Calculated properties

## LuCu2 (Imma), (110) top surface, current in that plane and perpendicular to [1-11], single crystal with fully diffuse surfaces
r2SCAN + a Boltzmann size-effect model results
remark: not checked against measurements; its bulk resistivity comes from a calculation that missed its lab check
295 K resistivity of a square nanowire, 5 nm × 5 nm cross-section: 53.7 μΩ·cm
295 K resistivity of a square nanowire, 10 nm × 10 nm cross-section: 38.0 μΩ·cm
295 K resistivity of a square nanowire, 20 nm × 20 nm cross-section: 30.2 μΩ·cm

## Pd-Be compound Pd$_3$Be (Cmcm), J ⟂ [10-1] within the (101) surface plane, single crystal, Fuchs-Sondheimer-type diffuse surfaces with p = 0
r2SCAN + a Boltzmann size-effect model results
remark: not checked against measurements; its bulk resistivity comes from a calculation that missed its lab check
295 K resistivity of a square nanowire, 5 nm × 5 nm cross-section: 34.0 μΩ·cm
295 K resistivity of a square nanowire, 10 nm × 10 nm cross-section: 19.4 μΩ·cm
295 K resistivity of a square nanowire, 20 nm × 20 nm cross-section: 12.2 μΩ·cm

## Ca-Au compound CaAu$_2$ (Imma), J ⟂ [1-10] within the (111) surface plane, single crystal, Fuchs-Sondheimer-type diffuse surfaces with p = 0
r2SCAN + a Boltzmann size-effect model results
remark: not checked against measurements; its bulk resistivity comes from a calculation that missed its lab check
295 K resistivity of a square nanowire, 5 nm × 5 nm cross-section: 40.5 μΩ·cm
295 K resistivity of a square nanowire, 10 nm × 10 nm cross-section: 26.4 μΩ·cm
295 K resistivity of a square nanowire, 20 nm × 20 nm cross-section: 19.1 μΩ·cm